First-principles data

crystal, system, method, remark, change in work function on coating [eV]
clean Cu(111) single-crystal surface, "ordered monolayer of the phosphonic acid C11H26NO3P (R-PO(OH)2 → RPO3H* + ½ H2, R = 11-aminoundecyl), 5.21 molecules per nm², 2 per cell", rev-vdW-DF2, this kind of calculation missed its lab check; such changes were mostly too negative, -0.94